monoclinic In₂BiSbTe₆ (space group Cm) was studied in HSE06+D3(BJ), where its volume per atom equals 30.4 A^3/atom.
Within PET-OMat-S (machine-learned potential), rhombohedral Al₃ZnTi₂ (space group R3̄m) is found to have a volume per atom of 15.8 A^3/atom.
cubic Zn₂Ge (space group Fm3̄m) was studied in WC, where its volume per atom equals 17.5 A^3/atom.
hexagonal AuPdBa₂P₂ (space group P6̄m2) (P = 2 GPa) was studied in HSE, where its volume per atom equals 24.3 A^3/atom.
Within MACE-MPA-0 (machine-learned potential), Sc2ZnGa (space group Fm-3m) is found to have a volume per atom of 18.9 A^3/atom.
LaCu2Si3 (space group P6/mmm) was studied in LDA, where its volume per atom equals 15.6 A^3/atom.
Within GGA-PBEsol, Hf2TiSiO8 (space group I-4m2) (at 3 GPa) is found to have a volume per atom of 11.3 A^3/atom.
orthorhombic MoTiCSi (space group Pmm2) was studied in HSE, where its volume per atom equals 13.1 A^3/atom.